First-principles data

compound; symmetry; system; functional; result; experimental value
Na3Nb2O4; P-3m1; -; r2SCAN+rVV10; "shear modulus 42 GPa; Young's modulus 112 GPa"; -
B2 RuAl; Pm-3m; -; DFT-r2SCAN; "root-mean-square Fermi velocity 6.50 10⁵ m/s; plasma frequency along a 8.03 eV; plasma frequency along b 8.03 eV; plasma frequency along c 8.03 eV"; -
NaSb(PO4)2; C2/m; -; DFT-r2SCAN; "mean surface energy of the equilibrium shape 0.52 J/m²; share of the equilibrium shape on its main form of face 51 %; flatness of the equilibrium shape 3.21; elongation of the equilibrium shape 1.02; formation energy of a 5 nm particle -2.055 eV per atom"; -
Ba6Ge14OsSi9O54; Pm; -; DFT-HSE06; theoretical band gap 2.84 eV; -
PtGeTe; P213; -; DFT-HSE06; theoretical band gap 0.53 eV; -
OsSi2P4; P1; -; DFT-r2SCAN; energy of formation -0.41 eV/atom; -
Cu2Mo4O13; P-1; treated as non-magnetic; DFT-r2SCAN; volume 13.9 Å³/atom; -
NiS; Cmcm; -; DFT-r2SCAN; energy of formation -0.36 eV/atom; NiS (α): formation enthalpy -82 kJ/mol
zinc-blende cadmium sulphide; -; (211)-oriented surface; r2SCAN+rVV10; surface energy 0.75 J/m2; -
LiFeIr3Al; Amm2; -; DFT-r2SCAN; net moment 0.00 μB/atom; -
Ta3Au4; I4/mmm; -; DFT-r2SCAN; "shear modulus 62 GPa; Young's modulus 167 GPa"; -
La5N4H; C2/m; -; DFT-r2SCAN; theoretical band gap 0.00 eV; -
BiNbO4; P2/c; -; G0W0 from r2SCAN (with r2SCAN's spin-orbit coupling added); "theoretical least direct gap by G0W0 with spin-orbit coupling 3.34 eV; theoretical excess of the least direct gap over the band gap by G0W0 with spin-orbit coupling 0.00 eV"; -
LiAg3Ta4O12; Pm; -; DFT-r2SCAN; energy of formation -2.39 eV/atom; -
BaLuGaO2Se2; P21/c; -; r2SCAN+rVV10; "density 6.12 g/cm³; cohesive energy 5.28 eV/atom"; -
Ba8Hf8O23(O2); Pmmm; -; DFT-r2SCAN; "density 8.25 g/cm³; energy above competing phases 31 meV/atom; cohesive energy 6.91 eV/atom"; -